{"formula": "clean Mo(110)", "case": "one impact of a neutral 25 eV Xe atom, normally incident on a substrate at 0 K, aimed 0.1 Å off the outermost molybdenum atom, along a line 0.10 Å from top-layer molybdenum and 1.47 Å from molybdenum 2.1 Å beneath the top, when the projectile experiences its largest force", "xc": "r2SCAN+rVV10 on r2SCAN geometries", "remark": "not checked against measurements; one trajectory, not a mean", "system potential energy measured from that of the unperturbed target and the free projectile [eV]": 11.71}
{"formula": "periodic bulk crystal of LaCl3", "sg": "P63/m", "case": "etch reaction LaCl3(s) + 2 SMe2(g) → LaCl3(SMe2)2(g)", "xc": "rev-vdW-DF2//r2SCAN+rVV10", "remark": "only r2SCAN+rVV10 has a lab check's verdict", "net reaction energy per atom removed [eV]": 1.30}